Compound & Space group & System & Theory & Remark & Result \\
\hline
baddeleyite (ZrO2) & - & complex of the O vacancy and a F-on-O substitution, in its lowest form at each charge & HSE06 & the supercell may bias an open shell's anisotropy; not checked against measurements & transition level above the valence band top at a hydrostatic volume change of -1.5% (0/-1) 5.122 eV; transition level above the valence band top at a hydrostatic volume change of +1.5% (0/-1) 5.083 eV; transition level above the valence band top at -2% biaxial strain in the (001) plane (0/-1) 5.304 eV; transition level above the valence band top at +2% biaxial strain in the (001) plane (0/-1) 4.963 eV; transition level above the valence band top at -1% strain under uniaxial stress along [100] (0/-1) 5.136 eV; transition level above the valence band top at +1% strain under uniaxial stress along [100] (0/-1) 5.050 eV \\
YNi4Si & Cmmm & with the a axis shorter than b & r2SCAN+SOC + Boltzmann transport & the same calculation in r2SCAN missed its lab check & phonon-limited resistivity at 373 K (along a) 25.2 μΩ cm; phonon-limited resistivity at 373 K (along b) 15.6 μΩ cm; phonon-limited resistivity at 373 K (along c) 19.8 μΩ cm; phonon-limited resistivity at 373 K (averaged over directions) 19.4 μΩ cm \\
polar orthorhombic ZrO2 (space group 29) with cation-site Ba at 6.25% and compensating O vacancies on 3.12% of the O sublattice & - & (111) film at 0% biaxial strain, one quasi-random Zr30Ba2O62 cell, single domain, axis 1 the long one and 3 along the polarization as counted from fluorite & r2SCAN+rVV10 & not checked against measurements & piezoelectric constant d33,f of a clamped film (along its normal) -5.00 pm/V \\
the gas-phase reaction WOBr4 + NH3 → WOBr3(NH2) + HBr & - & - & CCSD(T)//ωB97M-V & not checked against measurements; the barrier from the reactants' complex may be much higher & activation enthalpy at 298 K (one step, from separated reactants) 59.6 kJ/mol \\
aqueous-phase Ge–Si bond scission in the SiGe cluster model GeH2(SiH3)-SiH3 by HO2⁻ without O–O cleavage in the anion & - & 3 further explicit waters, etchant at 1 mol/L, direct path with no adduct & PBE0-D3(BJ)/SMD//B3LYP-D4 & this method missed its lab check; the change with temperature is unreliable; rough, as its top isn't a saddle; ωB97M-V's barriers for Ge and SiGe are far above those from measured etch rates & log10 of the Eyring rate per bond in s⁻¹ (80 °C, 1 mol/L of etchant) -7.0 \\
amorphous 5:1:3 indium-gallium-zinc oxide & - & In atom (bonded to 5 O; to 6 O without the defect; 3.94 Å from the defect) at interstitial H (charge +1; as a hydroxyl; nearest metals Ga at 2.4 Å, Zn at 2.5 Å, Zn at 2.6 Å, Zn at 3.1 Å and Ga at 3.2 Å) & HSE06 on r2SCAN geometries & such values missed their lab check, which had only other elements; a learned potential made the glass; includes a lasting rearrangement of the glass & quadrupole coupling C_Q of ¹¹⁵In -222 MHz \\
HfSiO4 & I41/amd & vacancy of Si, in its lowest form at each charge & HSEsol & the same atoms are lower as another defect; not checked against measurements & transition level above valence band (0/-1) 2.32 eV; pressure coefficient of the transition level's height above the valence band (0/-1) -1 meV/GPa; pressure coefficient of the transition level's depth below the conduction band (0/-1) 24 meV/GPa \\
free-standing Hf0.5Zr0.5O2 slab (parent phase: polar orthorhombic Pca21, orientation: (101), cation layers: 8) & - & polar axis c, Hf and Zr in alternate planes, with 4 H2O taken up on each face and 1 × (H⁺ taken off on the positive face and H⁺ added on the negative face) per 37 Å² cell & r2SCAN+rVV10 & not checked against measurements & spacing between cation layers 7 and 8 (counted from the polarization's positive face) 1.797 Å \\
Ga vacancy near the interface of Al2O3 on GaN(0001) & - & 1.6 Å into the GaN from interface 2, the N face, (000-1), of GaN against Al2O3, at a site bonded to 4 N & r2SCAN & one site in one model; a metastable level in HSE06; the same calculation in HSE06 missed its lab check & transition level above valence band of GaN (0/-1) 0.89 eV \\
gaseous Zr(NH2)2(NMe2) & - & name: diamido(dimethylamido)zirconium & B2GP-PLYP-D3(BJ)//ωB97X-D3(BJ) & not checked against measurements & vertical ionization energy 5.52 eV; adiabatic ionization energy 5.48 eV; adiabatic electron affinity 0.20 eV; anion vertical detachment energy 0.40 eV \\
amorphous HfO2 surface with an OH density of 6.7 nm⁻² & - & reaction O-H* + Hf(MeCp)2Me(OMe) → O-Hf(MeCp)2Me* + MeOH (Hf(MeCp)2Me(OMe) = methoxo(methyl)bis(methylcyclopentadienyl)hafnium) at a full inhibitor layer of bis(dimethylamino)dimethylsilane (bound by SiMe2(NMe2)2 + H* → SiC4H12N* + C2H7N; 1.7 per nm²), less one molecule per cell,, 1.19 nm² cell, gas at 10 Pa & transition-state theory on HSE06-D3(BJ)//r2SCAN+rVV10 & not checked against measurements; one patch of a glass that a learned potential made; with estimated vibrations & Arrhenius activation energy of the reaction from the adsorbed state (250 °C) 1.07 eV; log10 of the rate constant of the reaction from the adsorbed state in s⁻¹ (250 °C) -0.5; log10 of the reaction probability per collision (250 °C) -4.3 \\
the aqueous equilibrium [WO2(OH)2(H2O)2] + HF ⇌ [WO2F(OH)(H2O)2] + H2O & - & - & DLPNO-CCSD(T)/CBS//B3LYP-D4 plus ωB97M-V/SMD solvation with no outer waters & not checked against measurements, and ωB97M-V/SMD's mean absolute error on binding constants is 8.1 log units & log10 of the equilibrium constant at 25 °C 6.7 \\